AlPS2Se2 (P1, no. 1) was studied in DFT-LDA, where its volume equals 22.7 Å3/atom.